crystal & symmetry & system & method & result \\
\hline
zinc-blende CdS & - & inner-shell 2p3/2 electrons of S atoms & HSE & E$_{B}$ measured from E$_{VBM}$ 159.93 eV \\
monoclinic KInP$_{2}$S$_{7}$ & C2 & inner-shell 2p electrons of P atoms, reference: CoP, in space group 62 & r²SCAN & E$_{B}$ measured from E$_{VBM}$ 131.02 eV; XPS chemical shift 1.52 eV; ΔBE (initial-state contribution) 0.28 eV; screening contribution to the core-level shift 1.24 eV \\
CaSn2O3 & Pnma & Sn 3d core level, reference: white tin, in space group 141 & r²SCAN & E$_{B}$ measured from E$_{VBM}$ 485.21 eV; XPS chemical shift 0.31 eV; ΔBE (initial-state contribution) -1.16 eV; screening contribution to the core-level shift 1.47 eV \\
tetragonal Ba$_{3}$Lu$_{2}$O$_{6}$ & I4/mmm & inner-shell 4d5/2 electrons of Lu atoms & HSE & E$_{B}$ measured from E$_{VBM}$ 187.51 eV \\